Formula & Case & Theory & Remark & Ionization potential [eV] \\
\hline
As2Ga3N & two-dimensional structure & LDA & - & 4.80 \\
Hf2PtS5Se & two-dimensional structure, uniaxial strain of +2% in the sheet plane, transverse to the shortest primitive vector & BLYP & doubtful & 5.71 \\
lead(II) oxide & two-dimensional structure, biaxial in-plane strain ε = +3% & PBE & - & 4.38 \\
GaS & sheet & r2SCAN & - & 6.45 \\
WMo3O12 & sheet, +1% biaxial strain in its plane & LDA & doubtful & 8.93 \\
InGaS2 & sheet & PBEsol & doubtful & 6.55 \\
AlAs & sheet & LDA & - & 5.42 \\
zinc gallate & two-dimensional structure & HSE06 & - & 6.70 \\